Simulation summary

Crystal  Space group  Functional  DOS at the Fermi level [per eV per atom]
Sc4RhAg  F-43m  r2SCAN meta-GGA  0.87
V₂Ni₆Ru  C2/m, no. 12  r2SCAN meta-GGA  0.96
Cu₁₃Ga₂  P1̄, no. 2  r2SCAN meta-GGA  0.29
Gd3Mg3InGa2  P-62m  r2SCAN meta-GGA  0.12
Fe₁₃Si₃  Amm2, no. 38  r2SCAN meta-GGA  0.47
LaRhSn₂  Cmcm, no. 63  r2SCAN meta-GGA  0.35
LaPdAuAl₂  P4/nmm, no. 129  r2SCAN meta-GGA  0.70
NiBi₃Te  P2₁/m, no. 11  r2SCAN+rVV10  0.37